Calculated properties

* bare α-Al2O3 (0001) substrate, surface O atom (bonded to 5 Al; 2.2 Å below the adsorbate-free surface's top heavy atom; one of 2 alike) beside reacted SF4 (split into F3S (on O) and F (on Al)), coverage = 0.73/nm2: HSE06 ΔSCF on r2SCAN+rVV10 geometries (remark: its lab check passed, but had no case like this; other products may be lower) binding energy E_b of the oxygen 1s level with respect to the vacuum level of the surface without adsorbates (calibrated to one measured line) 535.54 eV, ΔBE(O 1s) vs. the substrate peak 0.31 eV
* amorphous In-Ga-Zn-O (In:Ga:Zn = 1:3:6), O atom (bonded to 1 Ga and 2 Zn; 2.86 Å from the defect) at two interstitial H from a split H2 (charge 0; as one H on metal and a hydroxyl; the metals nearest to either H are Zn at 1.7 Å, Zn at 1.8 Å, Ga at 2.3 Å, Zn at 2.5 Å and In at 2.7 Å): HSE06 on r2SCAN geometries (remark: such values missed their lab check; a learned potential made the glass) ¹⁷O quadrupole coupling constant (C_Q) 5.24 MHz
* Si, substitutional sulfur impurity paired with a substitutional zinc impurity (SSi–ZnSi), charge +1, spin 1/2, about Cs symmetry, nucleus: Si with 4 Si at 2.35 to 2.37 Å, 2.36 Å from the atom with the most spin, mean of 2 alike: r2SCAN on HSE06 geometries (remark: probably depends on the cell's size) atomic spin population (Voronoi partitioning) 0.033 electrons
* InP, tin substitutional on indium paired with a phosphorus vacancy (SnIn–VP), charge +1, spin 1/2, about Cs symmetry, nucleus: P with 3 In at 2.56 to 2.57 Å and 1 Sn at 2.61 Å, 4.91 Å from the atom with the most spin, mean of 2 alike: PBEsol on HSE06 geometries (remark: this charge is never the stable one; the isotropic part lacks core polarization; in a test radical the isotropic part was over 25% off the all-electron value) ³¹P isotropic hyperfine interaction a_iso 120 MHz, ³¹P anisotropic hyperfine coupling constant b (A∥ = a + 2b) 13.9 MHz
* amorphous In-Ga-Zn oxide (In:Ga:Zn = 3:2:1), Ga atom (bonded to 4 O and 1 H; to 5 O without the defect; 1.74 Å from the defect) at an O vacancy holding one H (charge -1; as H on metal; the missing O was bonded to 1 In, 1 Ga and 1 Zn; nearest metals In at 1.9 Å, Ga at 2.0 Å, Zn at 2.4 Å, In at 2.5 Å and Ga at 3.0 Å): LAK on r2SCAN geometries (remark: such values missed their lab check; a learned potential made the glass; it may ionize in a larger cell; metals trap two of the electrons, and in HSE06 such forms are almost never as stable as charge +1; includes a lasting rearrangement of the glass) ⁷¹Ga NMR quadrupolar coupling parameter C_Q -13.4 MHz
* alpha-quartz GeO2 in P3121, N on O's site next to N on O's site, charge +1, C1 symmetry, local vibrational mode: the 5th highest of 5, in a phonon gap: r²SCAN fraction of the mode's kinetic energy on the other of the two defect N atoms 0.59, fractional contribution of one of the defect's two nitrogen atoms to the kinetic energy of the mode 0.09, kinetic energy fraction of the mode localized on an O atom near the defect 0.07, squared amplitude of the normalized mass-weighted eigenvector on a Ge atom 2.01 Å from the defect N 0.06, tilt of the oscillation direction away from the c-axis for the other N atom of the defect complex 56 deg
* rutile-phase GeO2 (space group P42/mnm) with 2.08% of the Ge atoms replaced by Sb (7.5×10²⁰ cm⁻³), periodically repeated neutral dopants, lattice constants fixed at the undoped r2SCAN values, no SOC: r²SCAN (remark: not checked against measurements) impurity scattering potential for electrons (rms matrix element times cell volume) at q = 0.62 Å⁻¹ and 1.07 eV from the conduction band edge 99 eV Å³
* GeO2/Ge(001) interface, Ge dangling bond (backed by two Ge and one O) with added F (charge 0; 0.1 Å into the Ge from the interface; nearest its centre are F at 0.9 Å, Ge at 0.9 Å and O at 2.1 Å) in a stack: PBEsol on HSE06 geometries (remark: atoms' shifts narrowly missed their lab check; one small model of the interface) initial-state Ge 2p XPS shift produced by the defect at a single atomic site 0.9 Å from its center 0.30 eV, initial-state O 1s XPS shift produced by the defect at a single atomic site 2.1 Å from its center 0.06 eV, initial-state Ge 2p XPS shift produced by the defect at a single atomic site 2.8 Å from its center 0.09 eV, initial-state O 1s XPS shift produced by the defect at a single atomic site 2.9 Å from its center -0.10 eV, initial-state O 1s XPS shift produced by the defect at a single atomic site 3.0 Å from its center -0.18 eV, initial-state Ge 2p XPS shift produced by the defect at a single atomic site 3.1 Å from its center 0.09 eV
* HCl* → Cl* + H* on Si-terminated NbSi2(10-12) with 9.1 Cl/nm² preadsorbed, in-plane cell area 1.53 nm²: rev-vdW-DF2 (remark: the layer has a lower arrangement that the search missed; the surface itself rearranges; counts from the reactant's rearranged layer; the search may have missed a lower arrangement of the layer; may include a further rebuilding of the surface) breaking Cl-H bond distance at the TS 1.48 angstrom, rigid-slab imaginary frequency at the first-order saddle point, given as a positive number 272 cm^-1, q_ads(TS), net Bader charge -0.25 e, zero-point vibrational energy correction to the forward reaction barrier -0.07 eV
* β-Ga2O3, lithium substitutional on gallium paired with a zinc substitutional on gallium (LiGa–ZnGa), charge 0, spin 1/2, on the Ga site with 4 O at a mean 1.84 Å and the Ga site with 4 O at a mean 1.84 Å, about C1 symmetry, nucleus: Ga with 6 O at 1.96 to 2.09 Å, 3.28 Å from the atom with the most spin: HSE atomic spin population (Voronoi partitioning) -0.002 electrons, spin-up minus spin-down s occupation in the atom's PAW sphere -0.002 electrons, p-projected spin magnetization within the atom's PAW sphere -0.002 electrons, d-orbital spin population in the atom's PAW sphere 0.001 electrons
* glassy As2Se3, reaction Se-Se + H2 → Se-H + H-Se of one molecule with one Se-Se bond, chosen typical bond 2.37 Å, attacked Se 1×Se + 1×As, leaving Se 1×Se + 1×As at 101° to the bond: r2SCAN+rVV10 (remark: a learned potential made the glass; other bonds change too) zero-point energy (ZPE) contribution to the transition state energy, referenced to the isolated molecule and the empty glass 0.08 eV
* aqueous oxidation of the Ge-Ge bond of Ge(OH)2-Ge on an edge of a ten-atom cage cut from germanium and capped with H, as on a (100) face (a cluster model of germanium) by peracetic acid, with 3 extra water molecules treated explicitly, 1 mol L⁻¹ etchant, oxidation via a multistep mechanism: ωB97M-V/SMD//B3LYP-D4 (remark: this method missed its lab check; B3LYP-D4 and ωB97M-V disagree, so the saddle may be misplaced; probably too high, as this functional overestimates saddles with a long O-O bond; ωB97M-V's barriers for Ge and SiGe are far above those from measured etch rates) in vacuo electronic energy contribution to the free energy of activation at 25 °C 28.7 kJ mol⁻¹, continuum solvation correction ΔΔG_solv to the free-energy barrier at 25 °C 0.4 kJ mol⁻¹, ZPE contribution to ΔG‡ at 25 °C 8.5 kJ mol⁻¹, thermal enthalpy correction to ΔG‡ (excluding ZPE) at 25 °C -1.4 kJ mol⁻¹, −TΔ‡S (25 °C) 62.1 kJ mol⁻¹
* Ge–Si bond-breaking reaction in the etching of SiGe by aqueous HF2⁻ with NH4⁺, modeled by the Ge(SiH3)3-SiH3 cluster, direct reaction with 1 M pre-associated etchant without forming an adduct, 3 extra explicit solvent waters: LC-ωPBE-D3(BJ)/SMD//B3LYP-D4 (remark: this method missed its lab check; the change with temperature is unreliable; ωB97M-V's barriers for Ge and SiGe are far above those from measured etch rates) log₁₀(k_TST/s⁻¹) per bond (80 °C, [preassociated etchant] = 1 M) -17.6
* gas-phase reaction MoOF4 + Si(OCH3)(OSiH3)3 → Mo(OSi(OSiH3)3)(CH3O)F4, second reactant: a molecular model of a methoxy group; surface modeled: silica: transition-state theory with Eckart tunneling on PW6B95-D3(BJ)//ωB97X-D3(BJ) (ωB97X-V for some structures) (remark: not checked against measurements) log₁₀ of the rate coefficient in cm³ molecule⁻¹ s⁻¹ at 100 °C in the high-pressure limit -23.9, log₁₀ of the rate coefficient in cm³ molecule⁻¹ s⁻¹ at 200 °C in the high-pressure limit -22.4, log₁₀ of the rate coefficient in cm³ molecule⁻¹ s⁻¹ at 300 °C in the high-pressure limit -21.4, log₁₀ of the rate coefficient in cm³ molecule⁻¹ s⁻¹ at 400 °C in the high-pressure limit -20.6
* TiSi2 in #63, sulfur hopping between interstitial positions, S kicks out Si and occupies its site en route, parallel to [001], the direction of fastest transport: r2SCAN+rVV10 + harmonic transition-state theory on rescaled r2SCAN geometries and vibrations (remark: not checked against measurements; an unconverged hop may be higher; most of the impurity would be trapped at vacancies, so a measured diffusivity would be lower) base-10 logarithm of the diffusivity D (m²/s) at 100 °C -17.9, base-10 logarithm of the diffusivity D (m²/s) at 400 °C -12.8, base-10 logarithm of the diffusivity D (m²/s) at 800 °C -10.4, Arrhenius activation energy E_a of diffusion at 400 °C 0.85 eV, log10 of the diffusion pre-exponential factor D_0 (m²/s) at 400 °C -6.5
* bare (0001)-oriented cobalt surface, O atom (in CO; bonded to C; one of 2 alike) of the adsorbed product of the step Co(C5H5)(CO)* → Co(C5H5)* + CO* (earlier: CoCp(CO)2 dissociates at its bond to CO), coverage = 1.19/nm2: r2SCAN+rVV10 (remark: the product may have lower forms) d(O–C) 1.15 angstrom, z coordinate relative to the highest non-hydrogen atom of the slab without adsorbate 3.0 angstrom
* Al(CH3CH(CH2)CH3)3I* → Al(CH3CH(CH2)CH3)3* + I* on the Al-terminated D0₂₃ ZrAl3(110) surface: harmonic transition-state theory on rev-vdW-DF2 (remark: this method missed its lab check on barriers; an adsorbate has partly split; a reactant or product has no intact minimum) log₁₀ of the forward rate constant k_f (s⁻¹) at 200 °C 5.6, log₁₀ of the forward rate constant k_f (s⁻¹) at 300 °C 6.7, log₁₀ of the forward rate constant k_f (s⁻¹) at 400 °C 7.5
* zinc- and silicon-codoped wurtzite Al0.75Sc0.25N, with 4.17% and 4.17% of cation sites occupied, respectively, zero stress, single Al32Sc12Si2Zn2N48 SQS, lowest-energy unconstrained switching path found, 48 f.u. reversed: r²SCAN (remark: not checked against measurements) ferroelectric switching barrier 75.2 meV per formula unit
* otherwise clean InAs(110) surface, reaction H* + H* → H2(g) (recombinative desorption) at two top atoms that face each other across a trough (In-H and As-H), A = 1.57 nm² per surface cell: transition-state theory on r2SCAN+rVV10 (remark: this method missed its lab check on barriers) log10[k(400 °C)/s⁻¹] 8.7, log10[k(550 °C)/s⁻¹] 9.5, log10[k(700 °C)/s⁻¹] 10.0
* aqueous Si-O hydrolysis of low-k OSG (cluster model Si(CH3)(OH)2-OSiH3), associative pathway in pure water, 6 extra explicit H2O: LC-ωPBE-D3(BJ)/SMD//B3LYP-D4 (remark: this method missed its lab check) Δ‡G at 25 °C (greatest increase from the reactants or any preceding local minimum) 101.8 kJ mol⁻¹, per-bond log10 TST rate (rate in s⁻¹) in water alone at T = 25 °C -5.0
* Au at the Σ13 (320)[001] symmetric tilt grain boundary in fcc Cu, most favorable segregation site, 1 solute per 0.69 nm²: r²SCAN closest Au-Cu separation at the solute atom 2.69 angstrom, net Bader charge of the Au solute -0.51 e, Au solute Voronoi volume 14.2 Å3
* amorphous In-Ga-Zn-O (In:Ga:Zn = 4:1:1), Ga atom (bonded to 5 O; 2.47 Å from the defect) at an O vacancy holding two H (charge 0; as two H on metals; the missing O was bonded to 3 In and 1 Zn; nearest metals In at 2.2 Å, Zn at 2.2 Å, In at 2.3 Å, In at 2.5 Å and Ga at 3.2 Å): HSE06 on r2SCAN geometries (remark: such values missed their lab check; a learned potential made the glass) ⁷¹Ga NMR quadrupolar coupling parameter C_Q 20.6 MHz
* non-crystalline In2O3, O atom (of a hydroxyl; neighbours In at 2.12 Å (which has 5 O), In at 2.19 Å (6 O); H at 0.988 Å; 0.99 Å from the defect) at interstitial H (charge +1; as a hydroxyl; nearest metals In at 2.5 Å, In at 2.6 Å, In at 2.7 Å, In at 2.8 Å and In at 3.0 Å), spectrum broadened by 1 eV, photon energies calibrated using the experimental ZnO peak: r2SCAN with a full core hole (remark: such values missed their lab check; a learned potential made the glass) E_onset (O K-edge, σ = 0.25 Mb) 533.02 eV, absorption-weighted mean photon energy ⟨E⟩ at the O K edge from 528 to 548 eV 539.40 eV, O K-edge XANES peak energy (peak 1 of 3) 534.5 eV, hν at the 2nd of 3 O K-edge absorption maxima 537.0 eV, position of the 3rd of 3 oxygen K-edge X-ray absorption peaks 540.6 eV
* a-HfO2-coated WSe2 monolayer, O vacancy (charge +2; 4.2 Å into the amorphous HfO2 from the interface; nearest its centre are O at 1.1 Å, O at 1.9 Å and Hf at 2.0 Å) in a stack: PBEsol on HSE06+D3(BJ) geometries (remark: atoms' shifts narrowly missed their lab check; one small model of the interface; atoms move off their sites) initial-state O 1s XPS shift produced by the defect at a single atomic site 1.1 Å from its center 1.30 eV, initial-state O 1s XPS shift produced by the defect at a single atomic site 1.9 Å from its center 0.76 eV, initial-state Hf 4f XPS shift produced by the defect at a single atomic site 2.0 Å from its center 0.61 eV, initial-state O 1s XPS shift produced by the defect at a single atomic site 2.1 Å from its center 0.60 eV, initial-state Hf 4f XPS shift produced by the defect at a single atomic site 2.2 Å from its center 0.58 eV, initial-state Hf 4f XPS shift produced by the defect at a single atomic site 2.3 Å from its center -0.18 eV